Relaxed structures from a DFT study of interstitial H near the interface of orthorhombic Hf0.5Zr0.5O2(100) on amorphous Al2O3

They can include metastable forms and reference structures, such as a clean host or a free molecule. Learned potentials proposed many of the starting structures, and made any amorphous part.

A periodic cell (Al54HHf25O181Zr25, charge -1), relaxed in r2SCAN:
286
Lattice="11.3069 0 0 0.0483 11.343 0 0 0 24.4208" pbc="T T T"
O 6.194 1.603 0.103
O 1.369 3.491 0.146
O 7.108 3.984 0.069
O 8.62 6.134 0.147
O 3.646 8.197 0.068
O 7.527 8.71 0.117
O 4.49 10.703 0.114
O 4.691 4.498 0.221
O 2.03 11.159 0.218
O 8.927 2.19 0.44
O 10.077 10.148 0.367
O 11.115 6.512 0.535
Zr 6.367 11.092 0.952
Zr 1.915 1.758 1.095
Zr 8.876 4.27 1.143
Zr 4.124 6.426 1.056
Zr 11.157 8.442 1.301
Hf 5.54 3.061 1.448
Hf 1.067 5.159 1.419
Hf 3.066 9.687 1.435
Hf 9.82 0.63 1.535
Hf 7.544 7.206 1.488
O 3.787 1.841 1.783
H 1.027 10.007 1.842
O 1.728 7.973 1.859
O 10.666 4.004 2.026
O 8.121 10.956 1.953
O 5.943 6.117 2.211
O 0.426 1.101 2.425
O 9.495 7.908 2.448
O 2.861 5.554 2.54
O 5.059 10.2 2.492
O 7.323 3.406 2.563
O 6.062 1.215 2.699
O 3.921 7.964 2.744
O 1.639 3.363 2.763
O 8.383 5.672 2.787
O 10.403 10.354 2.914
O 7.079 8.511 3.086
O 2.684 10.906 3.125
O 9.388 1.784 3.196
O 0.398 6.209 3.203
O 4.907 3.888 3.255
Zr 4.368 0.609 3.701
Zr 8.737 9.627 3.74
Zr 11.156 2.879 3.753
Zr 2.152 7.328 3.783
Zr 6.6 5.117 3.858
Hf 0.792 10.853 3.983
Hf 7.555 1.847 4.065
Hf 3.084 4.036 4.098
Hf 9.891 6.345 4.076
Hf 5.312 8.663 4.077
O 0.899 8.799 4.465
O 3.167 1.977 4.613
O 7.709 11.124 4.633
O 9.988 4.298 4.654
O 5.454 6.602 4.701
O 0.149 1.244 5.08
O 2.442 5.768 5.149
O 9.216 8.07 5.11
O 4.692 10.383 5.149
O 6.948 3.519 5.2
O 5.804 1.295 5.372
O 1.308 3.517 5.402
O 8.105 5.813 5.386
O 3.556 8.107 5.376
O 10.394 10.334 5.446
O 8.846 1.996 5.83
O 11.138 6.538 5.83
O 6.658 8.849 5.793
O 2.061 11.018 5.801
O 4.356 4.26 5.853
Zr 1.952 1.731 6.367
Zr 8.758 4.061 6.41
Zr 4.245 6.34 6.404
Zr 11.018 8.604 6.379
Zr 6.513 10.898 6.396
Hf 9.999 0.586 6.698
Hf 5.505 2.855 6.745
Hf 0.983 5.11 6.723
Hf 7.781 7.407 6.708
Hf 3.268 9.683 6.727
O 1.551 8.539 7.25
O 3.79 1.671 7.287
O 10.595 3.96 7.302
O 6.097 6.234 7.255
O 8.332 10.798 7.306
O 0.461 1.086 7.726
O 2.75 5.631 7.727
O 7.274 3.389 7.781
O 9.546 7.935 7.761
O 5.064 10.176 7.814
O 6.16 1.131 8.042
O 8.468 5.654 7.998
O 3.914 7.935 8.001
O 10.665 10.178 8.035
O 1.625 3.363 8.055
O 9.413 1.741 8.487
O 4.908 3.95 8.502
O 0.394 6.259 8.462
O 7.178 8.487 8.458
O 2.689 10.78 8.491
Zr 4.397 0.564 9.044
Zr 11.118 2.845 9.048
Zr 6.637 5.144 9.021
Zr 2.136 7.364 9.005
Zr 8.86 9.699 9.077
Hf 0.83 10.806 9.292
Hf 7.62 1.843 9.419
Hf 3.102 3.995 9.361
Hf 9.899 6.377 9.351
Hf 5.395 8.567 9.403
O 5.379 6.522 9.832
O 3.2 1.95 9.936
O 0.941 8.792 9.903
O 10.073 4.349 9.999
O 7.724 11.161 9.972
O 0.203 1.173 10.313
O 2.451 5.718 10.253
O 7.014 3.569 10.377
O 9.315 8.098 10.418
O 4.751 10.317 10.521
O 8.07 5.877 10.557
O 10.313 10.424 10.634
O 5.744 1.335 10.717
O 1.318 3.464 10.729
O 3.533 8.052 10.672
O 6.797 8.883 11.012
O 8.898 2.008 11.173
O 4.366 4.22 11.233
O 11.132 6.593 11.191
O 2.121 10.895 11.195
Zr 1.895 1.537 11.537
Zr 4.115 6.264 11.648
Zr 11.077 8.744 11.649
Zr 8.636 4.157 11.666
Zr 6.53 10.855 11.706
Hf 0.815 5.04 11.898
Hf 7.894 7.413 11.969
Hf 3.408 9.53 12.124
Hf 10.025 0.604 12.174
Hf 5.354 2.731 12.211
O 5.92 6.833 12.351
O 10.463 4.108 12.669
O 2.36 5.927 12.742
O 8.457 10.679 12.714
O 3.437 1.967 12.769
O 1.52 8.529 12.795
O 0.403 1.629 12.944
O 7.108 3.389 12.987
O 8.335 5.708 13.119
O 9.685 8.081 13.128
O 11.133 10.352 13.111
O 6.116 0.915 13.216
O 5.217 9.79 13.2
O 3.829 7.701 13.447
O 7.395 8.263 13.835
O 9.438 1.959 13.918
O 1.374 3.879 13.904
Al 5.639 7.804 13.906
O 2.879 10.447 13.907
Al 10.98 2.965 13.959
O 4.42 3.803 14.138
Al 2.119 7.162 14.058
Al 8.679 9.51 14.09
Al 2.898 2.903 14.186
Al 1.208 9.919 14.2
Al 7.935 2.726 14.376
O 0.317 6.37 14.477
Al 10.183 7.355 14.742
Al 6.398 0.336 14.849
Al 7.698 5.731 14.768
O 5.946 6.081 14.803
Al 4.217 9.959 15.028
Al 4.488 5.174 15.204
O 1.599 8.432 15.294
O 7.771 10.55 15.27
O 8.124 4.132 15.438
Al 0.97 4.958 15.408
O 2.767 5.819 15.358
O 10.045 9.055 15.39
O 7.001 1.817 15.5
O 2.314 2.119 15.548
O 5.272 8.528 15.509
O 10.822 3.849 15.604
O 0.768 10.984 15.632
O 8.921 6.616 15.742
O 5.008 0.003 15.814
Al 1.616 0.926 16.513
O 3.243 9.955 16.546
Al 11.002 9.977 16.586
Al 9.393 3.955 16.695
O 4.446 4.89 16.954
Al 6.104 8.153 17.029
Al 2.212 8.66 16.959
Al 8.181 10.307 16.975
Al 7.322 1.994 17.197
O 1.168 5.25 17.222
O 9.068 2.307 17.328
O 7.847 8.628 17.337
O 6.645 6.458 17.44
O 9.787 10.891 17.43
Al 2.928 5.682 17.463
Al 4.326 11.037 17.515
O 7.247 0.299 17.748
Al 8.56 6.887 17.677
O 2.768 0.674 17.845
O 0.417 1.386 17.753
O 3.117 7.402 17.752
O 0.718 9.195 17.808
O 6.434 3.227 17.901
Al 5.929 4.863 17.928
O 5.366 9.466 17.941
O 9.014 5.087 17.994
O 10.331 7.185 18.249
Al 10.067 1.151 18.303
Al 0.217 5.889 18.587
O 5.014 0.322 19.061
Al 1.608 1.122 19.159
O 3.122 5.38 19.28
Al 0.04 8.37 19.306
Al 6.856 0.153 19.469
O 1.227 7.04 19.465
Al 5.013 9.272 19.632
O 1.677 2.89 19.713
O 5.841 4.955 19.693
O 7.994 6.814 19.724
Al 3.073 7.274 19.746
O 10.212 2.184 19.797
O 10.865 4.795 19.794
O 3.221 9.234 19.803
O 8.825 0.245 19.903
O 5.016 7.522 19.851
O 0.489 11.198 19.932
Al 9.05 5.17 19.979
O 9.815 8.934 20.125
Al 3.059 3.918 20.225
O 4.439 2.851 20.35
O 8.107 3.743 20.316
O 6.826 1.652 20.387
Al 0.103 3.261 20.416
Al 6.311 6.479 20.35
O 6.424 10.08 20.4
O 2.691 0.578 20.501
Al 4.367 1.097 20.517
Al 6.263 3.394 20.509
Al 8.61 2.033 20.63
Al 10.236 10.617 20.645
Al 2.048 10.258 20.726
O 0.812 8.967 20.972
Al 8.926 7.72 21.155
O 9.335 6.023 21.588
O 3.053 7.211 21.767
O 2.507 4.374 21.892
O 4.893 0.326 22.038
O 7.759 8.693 22.044
O 0.234 2.815 22.119
O 6.398 6.263 22.085
Al 6.231 10.394 22.147
O 6.251 3.522 22.31
O 8.758 2.084 22.388
Al 0.294 8.17 22.445
O 2.787 10.094 22.367
O 10.285 10.622 22.392
O 0.484 6.413 22.459
O 5.311 8.908 22.52
Al 2.144 5.962 22.632
Al 3.618 8.583 22.776
Al 1.807 3.084 22.904
O 9.892 8.04 22.91
Al 6.594 7.802 23.107
Al 3.484 0.145 23.257
O 2.814 1.771 23.347
Al 10.077 6.053 23.326
Al 7.332 2.49 23.441
Al 10.198 2.509 23.404
Al 6.047 4.989 23.418
Al 8.824 9.602 23.407
O 7.418 10.897 23.37
O 10.035 4.257 23.768
Al 0.235 10.754 23.793
O 0.837 9.027 23.86
O 11.143 1.151 24.233
O 5.929 6.712 24.345
O 2.438 5.854 24.353

A periodic cell (Al54HHf25O181Zr25, charge -1), relaxed in r2SCAN:
286
Lattice="11.3069 0 0 0.0483 11.343 0 0 0 24.4208" pbc="T T T"
O 7.069 3.935 0.009
O 6.27 1.473 0.118
O 8.464 6.196 0.06
O 3.518 8.225 0.132
O 4.469 10.765 0.106
O 1.401 3.441 0.159
O 4.611 4.281 0.301
H 8.908 8.52 0.351
O 6.532 8.599 0.372
O 10.227 10.261 0.366
O 8.974 2.213 0.459
O 11.023 6.513 0.535
O 1.826 11.019 0.539
Zr 6.432 10.874 0.921
Zr 1.903 1.694 1.142
Zr 8.803 4.345 1.097
Zr 4.133 6.403 1.073
Zr 11.04 8.436 1.194
Hf 5.541 2.943 1.448
Hf 1.024 5.104 1.418
Hf 9.869 0.673 1.524
Hf 7.739 7.449 1.52
Hf 3.232 9.736 1.473
O 3.78 1.763 1.848
O 10.604 4.008 2.024
O 6.047 6.248 1.998
O 8.199 10.89 1.954
O 1.498 8.588 2.065
O 0.406 1.162 2.485
O 7.322 3.437 2.538
O 2.757 5.638 2.536
O 5.065 10.194 2.517
O 9.545 7.959 2.59
O 3.846 7.988 2.736
O 6.073 1.202 2.774
O 1.616 3.403 2.77
O 8.416 5.729 2.756
O 10.589 10.31 2.864
O 9.373 1.752 3.233
O 4.887 3.996 3.186
O 0.377 6.32 3.154
O 7.154 8.585 3.217
O 2.63 10.919 3.161
Zr 4.348 0.641 3.737
Zr 6.6 5.178 3.739
Zr 11.123 2.917 3.759
Zr 2.087 7.428 3.78
Zr 8.853 9.731 3.791
Hf 7.539 1.888 4.084
Hf 3.072 4.109 4.089
Hf 9.88 6.409 4.113
Hf 5.325 8.671 4.082
Hf 0.807 10.918 4.103
O 3.172 2.042 4.626
O 5.41 6.6 4.615
O 9.981 4.35 4.659
O 0.92 8.868 4.66
O 7.721 11.158 4.67
O 0.143 1.304 5.132
O 2.414 5.839 5.138
O 6.923 3.599 5.163
O 9.214 8.14 5.178
O 4.691 10.406 5.154
O 5.8 1.331 5.405
O 1.301 3.575 5.401
O 8.087 5.879 5.358
O 3.556 8.142 5.385
O 10.357 10.403 5.444
O 4.314 4.293 5.849
O 11.125 6.583 5.849
O 6.586 8.852 5.847
O 8.826 2.056 5.853
O 2.083 11.096 5.861
Zr 1.954 1.813 6.399
Zr 8.735 4.125 6.397
Zr 4.233 6.374 6.387
Zr 11.013 8.658 6.427
Zr 6.507 10.924 6.41
Hf 9.977 0.653 6.731
Hf 5.496 2.908 6.74
Hf 0.974 5.156 6.728
Hf 7.775 7.448 6.721
Hf 3.272 9.71 6.75
O 6.085 6.256 7.232
O 3.787 1.731 7.312
O 10.579 3.996 7.307
O 1.551 8.592 7.309
O 8.324 10.83 7.328
O 0.457 1.134 7.747
O 2.747 5.679 7.719
O 7.265 3.43 7.769
O 9.54 7.967 7.808
O 5.056 10.217 7.833
O 8.46 5.694 7.991
O 3.918 7.97 8.01
O 10.662 10.223 8.04
O 6.154 1.171 8.054
O 1.62 3.409 8.059
O 9.405 1.773 8.506
O 4.904 3.993 8.504
O 0.391 6.292 8.476
O 7.174 8.517 8.479
O 2.695 10.819 8.52
Zr 6.633 5.18 9.016
Zr 2.138 7.398 9.017
Zr 4.396 0.602 9.059
Zr 11.113 2.885 9.056
Zr 8.856 9.729 9.098
Hf 0.833 10.837 9.305
Hf 7.607 1.873 9.428
Hf 3.105 4.024 9.369
Hf 9.894 6.412 9.363
Hf 5.39 8.6 9.416
O 5.375 6.553 9.832
O 0.939 8.825 9.925
O 3.196 1.988 9.951
O 10.066 4.38 10.01
O 7.716 11.192 9.986
O 0.197 1.204 10.324
O 2.457 5.742 10.257
O 7.019 3.606 10.369
O 9.313 8.129 10.443
O 4.748 10.349 10.54
O 8.069 5.907 10.557
O 10.313 10.452 10.643
O 5.742 1.368 10.735
O 1.309 3.495 10.734
O 3.532 8.08 10.681
O 6.793 8.909 11.027
O 8.89 2.032 11.188
O 4.368 4.242 11.242
O 11.132 6.619 11.199
O 2.115 10.926 11.215
Zr 1.886 1.568 11.547
Zr 8.632 4.181 11.671
Zr 4.113 6.288 11.651
Zr 11.077 8.772 11.662
Zr 6.53 10.88 11.721
Hf 0.807 5.065 11.909
Hf 7.894 7.435 11.976
Hf 3.409 9.557 12.133
Hf 10.02 0.629 12.182
Hf 5.342 2.754 12.235
O 5.922 6.849 12.351
O 10.463 4.127 12.68
O 2.361 5.939 12.748
O 8.46 10.691 12.715
O 3.434 1.975 12.781
O 1.522 8.549 12.808
O 0.399 1.647 12.956
O 7.104 3.406 12.994
O 8.333 5.724 13.12
O 9.693 8.094 13.146
O 11.128 10.371 13.13
O 6.123 0.933 13.239
O 5.219 9.808 13.215
O 3.831 7.717 13.448
O 7.399 8.277 13.842
O 9.434 1.975 13.928
O 1.381 3.879 13.926
Al 5.644 7.811 13.906
O 2.885 10.458 13.922
Al 10.976 2.982 13.97
O 4.424 3.809 14.144
Al 2.124 7.173 14.066
Al 8.695 9.519 14.088
Al 2.904 2.905 14.204
Al 1.214 9.93 14.208
Al 7.923 2.729 14.383
O 0.325 6.376 14.483
Al 7.701 5.738 14.772
O 5.948 6.086 14.799
Al 10.192 7.362 14.757
Al 6.412 0.335 14.865
Al 4.229 9.956 15.031
Al 4.489 5.184 15.208
O 1.598 8.436 15.306
O 7.8 10.56 15.269
O 8.117 4.137 15.442
Al 0.983 4.967 15.417
O 2.777 5.833 15.36
O 10.055 9.062 15.41
O 7.01 1.816 15.524
O 5.279 8.524 15.51
O 2.359 2.113 15.575
O 10.824 3.865 15.613
O 0.795 10.992 15.647
O 8.931 6.613 15.745
O 5.086 11.317 15.841
Al 1.678 0.908 16.536
O 3.251 9.941 16.552
Al 11.034 9.977 16.593
Al 9.391 3.962 16.693
O 4.456 4.88 16.959
Al 6.124 8.134 17.018
Al 2.223 8.644 16.969
Al 8.229 10.293 16.963
Al 7.346 1.969 17.221
O 1.192 5.237 17.23
O 9.094 2.306 17.327
O 7.863 8.622 17.327
O 6.657 6.442 17.424
O 9.826 10.899 17.441
Al 2.945 5.667 17.497
Al 4.365 10.972 17.536
Al 8.563 6.885 17.691
O 7.292 0.268 17.756
O 0.483 1.383 17.774
O 3.112 7.388 17.78
O 0.732 9.189 17.822
O 2.833 0.657 17.874
O 6.453 3.203 17.927
Al 5.951 4.846 17.916
O 8.996 5.077 17.998
O 5.356 9.388 17.961
O 10.345 7.165 18.234
Al 10.123 1.169 18.282
Al 0.236 5.875 18.589
O 5.088 0.194 19.085
Al 1.683 1.122 19.188
O 3.123 5.361 19.315
Al 11.333 8.349 19.299
Al 6.954 0.069 19.484
O 1.222 7.027 19.484
O 5.857 4.932 19.676
O 8 6.828 19.695
Al 5.052 9.232 19.673
O 10.233 2.159 19.799
O 1.708 2.874 19.75
O 10.873 4.758 19.759
Al 3.072 7.268 19.779
O 3.253 9.222 19.85
O 8.862 0.209 19.943
O 5.011 7.473 19.89
Al 9.057 5.147 19.957
O 0.566 11.229 19.973
O 9.796 8.929 20.119
Al 3.1 3.888 20.25
O 6.854 1.608 20.34
O 4.476 2.806 20.285
O 8.127 3.71 20.317
Al 6.337 6.445 20.349
Al 0.119 3.246 20.418
Al 6.293 3.355 20.444
O 6.565 9.954 20.378
O 2.795 0.573 20.53
Al 4.491 1.057 20.485
Al 8.634 1.997 20.636
Al 10.305 10.593 20.646
Al 2.083 10.268 20.738
O 0.814 8.989 20.93
Al 8.891 7.701 21.175
O 9.361 5.997 21.534
O 2.954 7.223 21.796
O 5.075 0.239 21.982
O 2.598 4.306 21.953
O 6.608 6.17 22.038
O 0.246 2.838 22.127
Al 6.404 10.173 22.146
O 7.719 8.613 22.243
O 6.183 3.398 22.262
O 8.76 2.054 22.402
Al 0.383 8.084 22.367
O 5.221 8.855 22.409
O 2.759 10.139 22.427
O 10.335 10.634 22.392
O 0.496 6.32 22.459
Al 2.163 5.897 22.675
O 9.965 8.023 22.737
Al 3.548 8.568 22.827
Al 1.831 3.003 22.927
Al 3.684 0.149 23.112
Al 6.375 7.654 23.144
Al 5.899 4.839 23.344
Al 10.051 6.047 23.259
O 2.772 1.617 23.383
Al 7.31 2.433 23.426
Al 10.205 2.529 23.418
Al 9.039 9.582 23.376
O 7.528 10.718 23.465
O 10.007 4.286 23.762
O 5.247 6.448 23.834
O 0.821 8.969 23.794
Al 0.357 10.764 23.796
O 11.211 1.196 24.212
O 2.371 5.854 24.408

A periodic cell (Al54HHf25O181Zr25, charge -1), relaxed in r2SCAN:
286
Lattice="11.3069 0 0 0.0483 11.343 0 0 0 24.4208" pbc="T T T"
O 7.119 3.985 0.041
O 6.2 1.621 0.095
O 4.683 4.458 0.149
O 3.58 8.199 0.096
O 7.514 8.673 0.086
O 4.473 10.769 0.139
O 1.392 3.363 0.222
O 8.617 6.122 0.152
O 10.062 10.052 0.375
O 8.943 2.175 0.465
O 11.117 6.417 0.484
O 1.799 10.935 0.478
Zr 6.391 11.136 0.944
Zr 4.133 6.373 1.01
Zr 1.951 1.544 1.196
Zr 8.861 4.268 1.158
Zr 11.084 8.264 1.218
Hf 1.079 5.038 1.426
Hf 9.846 0.609 1.523
Hf 5.547 3.109 1.455
Hf 7.521 7.202 1.494
Hf 3.24 9.688 1.557
O 3.842 1.921 1.779
O 1.556 8.57 2.013
O 8.141 10.922 1.95
O 10.643 4.05 2.076
O 5.987 5.982 2.133
O 0.325 1.177 2.45
O 9.411 7.943 2.391
O 2.782 5.616 2.515
O 5.051 10.25 2.528
O 7.335 3.416 2.57
O 4.067 7.797 2.57
O 6.081 1.232 2.695
O 1.617 3.387 2.829
O 8.396 5.691 2.799
O 2.511 0.003 2.904
O 10.559 10.285 2.857
O 0.367 6.478 3.058
O 7.039 8.52 3.087
O 9.364 1.757 3.202
O 4.884 3.919 3.26
H 3.002 9.334 3.621
Zr 4.349 0.719 3.695
Zr 2.199 7.524 3.747
Zr 8.768 9.656 3.677
Zr 11.126 2.883 3.776
Zr 6.6 5.142 3.87
Hf 7.555 1.865 4.074
Hf 3.062 4.121 4.114
Hf 9.907 6.39 4.061
Hf 5.245 8.696 4.069
Hf 0.816 10.892 4.067
O 0.88 8.851 4.634
O 7.71 11.125 4.619
O 3.2 2.068 4.669
O 10.006 4.356 4.658
O 5.437 6.609 4.668
O 0.17 1.268 5.105
O 2.406 5.861 5.129
O 9.205 8.113 5.076
O 4.668 10.45 5.147
O 6.948 3.549 5.204
O 5.815 1.33 5.375
O 1.303 3.562 5.426
O 8.1 5.85 5.39
O 3.601 8.104 5.428
O 10.361 10.39 5.429
O 8.868 2.041 5.822
O 11.105 6.565 5.827
O 6.603 8.864 5.784
O 2.103 11.074 5.785
O 4.341 4.302 5.863
Zr 1.962 1.796 6.394
Zr 8.758 4.109 6.411
Zr 4.244 6.354 6.413
Zr 11.009 8.643 6.385
Zr 6.502 10.914 6.372
Hf 9.982 0.618 6.712
Hf 5.502 2.888 6.746
Hf 0.974 5.165 6.712
Hf 7.762 7.445 6.691
Hf 3.274 9.71 6.739
O 3.794 1.716 7.309
O 10.592 3.994 7.31
O 6.097 6.265 7.253
O 1.545 8.593 7.289
O 8.317 10.827 7.307
O 0.457 1.11 7.727
O 2.738 5.665 7.726
O 7.272 3.417 7.777
O 9.517 7.962 7.759
O 5.058 10.206 7.815
O 6.155 1.163 8.041
O 8.462 5.68 7.997
O 3.906 7.965 8.022
O 10.653 10.207 8.033
O 1.624 3.388 8.06
O 9.407 1.768 8.492
O 4.905 3.988 8.503
O 0.382 6.3 8.459
O 7.163 8.518 8.455
O 2.687 10.822 8.489
Zr 4.4 0.591 9.048
Zr 11.115 2.873 9.048
Zr 6.636 5.17 9.02
Zr 2.129 7.393 9.01
Zr 8.847 9.719 9.072
Hf 9.889 6.402 9.346
Hf 0.826 10.826 9.29
Hf 7.611 1.865 9.417
Hf 3.1 4.018 9.364
Hf 5.387 8.588 9.406
O 5.374 6.543 9.835
O 3.202 1.977 9.947
O 0.936 8.819 9.917
O 10.071 4.374 10.005
O 7.713 11.181 9.973
O 0.198 1.192 10.31
O 2.445 5.735 10.254
O 7.015 3.592 10.37
O 9.306 8.119 10.419
O 4.744 10.337 10.526
O 8.066 5.896 10.557
O 10.306 10.444 10.633
O 5.74 1.357 10.722
O 1.309 3.483 10.73
O 3.524 8.069 10.681
O 6.79 8.898 11.018
O 8.891 2.025 11.177
O 4.361 4.236 11.239
O 11.125 6.614 11.191
O 2.115 10.915 11.198
Zr 1.887 1.557 11.535
Zr 4.106 6.28 11.649
Zr 11.067 8.763 11.649
Zr 8.63 4.172 11.665
Zr 6.526 10.87 11.705
Hf 0.803 5.058 11.897
Hf 7.887 7.426 11.968
Hf 3.399 9.549 12.123
Hf 10.017 0.617 12.169
Hf 5.339 2.743 12.22
O 5.915 6.84 12.351
O 10.457 4.12 12.672
O 2.351 5.933 12.745
O 8.451 10.686 12.709
O 3.429 1.968 12.777
O 1.51 8.54 12.8
O 0.394 1.638 12.944
O 7.097 3.402 12.987
O 8.329 5.718 13.12
O 9.68 8.088 13.133
O 11.118 10.361 13.12
O 6.116 0.925 13.219
O 5.208 9.802 13.207
O 3.822 7.709 13.451
O 7.39 8.269 13.836
O 9.429 1.968 13.919
O 1.37 3.876 13.914
Al 5.635 7.804 13.903
O 2.869 10.453 13.91
Al 10.972 2.973 13.958
O 4.411 3.803 14.146
Al 2.111 7.168 14.059
Al 8.681 9.514 14.081
Al 2.891 2.899 14.197
Al 1.2 9.922 14.2
Al 7.921 2.725 14.37
O 0.308 6.369 14.48
Al 10.174 7.353 14.743
Al 6.397 0.331 14.846
Al 7.688 5.728 14.765
O 5.936 6.079 14.803
Al 4.215 9.952 15.015
Al 4.474 5.178 15.207
O 1.584 8.43 15.298
O 7.778 10.551 15.263
O 8.111 4.13 15.438
Al 0.969 4.958 15.41
O 2.759 5.824 15.362
O 10.037 9.051 15.402
O 6.996 1.813 15.501
O 5.271 8.524 15.504
O 2.32 2.115 15.566
O 10.814 3.852 15.606
O 0.767 10.982 15.638
O 8.914 6.609 15.743
O 5.057 11.333 15.811
Al 1.621 0.917 16.522
O 3.24 9.936 16.536
Al 11.011 9.965 16.59
Al 9.385 3.951 16.688
O 4.438 4.881 16.959
Al 6.106 8.143 17.017
Al 2.213 8.64 16.958
Al 8.201 10.293 16.959
Al 7.323 1.98 17.196
O 1.169 5.226 17.23
O 9.07 2.302 17.327
O 7.845 8.621 17.334
O 6.64 6.447 17.433
O 9.8 10.881 17.44
Al 2.921 5.66 17.489
Al 4.326 11.014 17.5
O 7.269 0.281 17.736
Al 8.554 6.878 17.674
O 0.428 1.372 17.77
O 3.1 7.382 17.774
O 0.72 9.179 17.814
O 2.768 0.645 17.854
O 6.431 3.209 17.907
Al 5.93 4.848 17.916
O 5.342 9.431 17.936
O 8.999 5.072 17.993
O 10.33 7.157 18.244
Al 10.075 1.149 18.293
Al 0.211 5.856 18.595
O 5.039 0.315 19.016
Al 1.62 1.099 19.176
O 3.107 5.348 19.313
Al 11.341 8.342 19.299
Al 6.871 0.118 19.449
O 1.213 7.008 19.478
Al 4.996 9.23 19.623
O 1.673 2.858 19.739
O 5.845 4.937 19.68
O 7.981 6.809 19.707
O 10.211 2.144 19.811
O 10.856 4.75 19.791
Al 3.054 7.246 19.771
O 3.214 9.209 19.838
O 8.814 0.205 19.925
O 4.993 7.487 19.862
Al 9.04 5.135 19.956
O 0.507 11.188 19.973
O 9.811 8.902 20.123
O 4.445 2.83 20.341
O 8.108 3.702 20.295
Al 3.05 3.882 20.261
Al 6.306 6.46 20.334
O 6.819 1.62 20.369
Al 0.098 3.224 20.445
O 6.419 10.035 20.354
O 2.732 0.552 20.507
Al 4.41 1.076 20.468
Al 6.269 3.37 20.475
Al 8.604 1.993 20.634
Al 2.041 10.246 20.746
Al 10.237 10.585 20.656
O 0.808 8.942 20.962
Al 8.896 7.697 21.149
O 9.295 5.98 21.564
O 3.025 7.172 21.792
O 4.973 0.29 21.98
O 2.513 4.285 21.952
O 7.725 8.72 22.024
O 0.237 2.768 22.148
O 6.416 6.261 22.068
Al 6.306 10.308 22.11
O 6.254 3.513 22.279
O 8.748 2.056 22.393
O 0.452 6.336 22.41
Al 0.256 8.093 22.391
O 2.764 10.098 22.41
O 10.259 10.559 22.403
O 5.275 8.901 22.536
Al 2.114 5.898 22.637
Al 3.569 8.558 22.805
O 9.848 7.975 22.871
Al 1.805 2.978 22.976
Al 3.621 0.115 23.148
Al 6.574 7.792 23.102
Al 10.046 5.982 23.287
O 2.737 1.586 23.413
Al 7.322 2.498 23.418
Al 10.191 2.457 23.422
Al 6.049 4.975 23.386
Al 8.829 9.578 23.411
O 7.416 10.881 23.388
O 10.023 4.212 23.769
O 0.785 8.904 23.815
Al 0.235 10.651 23.821
O 11.112 1.065 24.215
O 5.896 6.701 24.313
O 2.391 5.825 24.363
